Simulation summary

[r2SCAN+rVV10] cubic GaN(110) covered by YH₂(111), fit 2: shortest interfacial contact distance = 1.73 Å, interface dipole Δ = -1.41 eV
[r2SCAN+rVV10] Fm-3m AgCl(100) on Fd-3m Ge(100): shortest interfacial contact distance = 2.52 Å, interface dipole Δ = 0.818 eV